tetragonal Er2RhPd (P4/mmm, no. 123) (element: H) was studied in r²SCAN (remark: 4f levels left out), where its avg. E_bind of interstitial H equals 0.33 eV/atom, its volumetric strain ΔV/V0 due to filling with H equals 15.4 %, its number of H atoms inserted per formula unit equals 4, its E_hull of the H-filled phase (that phase excluded from the hull) equals 130 meV/atom and its volume increment on hydrogen uptake, ΔV/N_H equals 3.0 Å³.